DFT results

compound  space group  theory  bulk modulus B [GPa]
Zr4Ru3Pd  Pmmm  r2SCAN meta-GGA  179
Ti5Ge3  P6_3/mcm  r2SCAN meta-GGA  139
Ti5Ge3C  P6_3/mcm  r2SCAN meta-GGA  151
WMoTeSeS2  P3m1  r2SCAN+rVV10  54
Hf4C3P  R-3m  r2SCAN meta-GGA  214
K17Fe5O16  Cm  r2SCAN+U  46
Ni(ClO4)2  R-3  r2SCAN+rVV10  26
SnGe4Te4Se  R3m  r2SCAN+rVV10  38
Ca2YVO6  P21/c  r2SCAN meta-GGA  157
LaIn2Ge  P4mm  r2SCAN meta-GGA  57
KPaV2O8  P-3m1  r2SCAN meta-GGA  30
Ba2TaN3  C2/c  r2SCAN meta-GGA  66
SrYPd2In4  Amm2  r2SCAN meta-GGA  72
LaYTe3  Pnma  r2SCAN+rVV10  55
Ca6Ge2NF  Fm-3m  r2SCAN meta-GGA  54
Fe2CoB2  Immm  r2SCAN meta-GGA  242
Fe2V4O13  P2_1/c  r2SCAN+U  43
Sc3CoAl  C2/m  r2SCAN meta-GGA  73
BaAg2SiSeS3  P1  r2SCAN meta-GGA  42
FeSi4As4  P1  r2SCAN meta-GGA  100
CoMn2V3(PO4)6  P1  r2SCAN+U  134
Gd3Cu4Ge4  Immm  r2SCAN meta-GGA  104
Rh6Zn5In  Immm  r2SCAN meta-GGA  191
Cr3O8  C2/m  r2SCAN+U+rVV10  37